Simulation summary

[r²SCAN+rVV10 with independent particles and r²SCAN+rVV10's gap] Ba3Pb5S8 (R3m), gap: own, wavelength: 589, thickness: 500: variation of the optical absorption onset with polarisation = 0.15 eV, α(589 nm) = 3.15 per μm, theoretical maximum solar cell efficiency for a film 500 nm thick = 23.8 %, high-frequency dielectric constant ε_∞ in the independent-particle approximation = 8.21
[r2SCAN meta-GGA] TlBiS2 (R-3m, no. 166): E_form = -0.49 eV atom⁻¹
[r2SCAN meta-GGA] YPd3B2 (P6/mmm, no. 191) (remark: the magnetic order is undecided): maximum local magnetic moment = 0.15 μ_B, magnetisation μ_0M = 0.00 T, magnitude of the spin polarisation of the Fermi-level density of states = 0.0 %, energy of the lowest non-ferromagnetic order relative to the ferromagnetic state = -2 meV per magnetic atom
[r²SCAN, from the optical spectrum] L12 NbZn3 (Pm-3m): intraband plasma frequency = 4.61 eV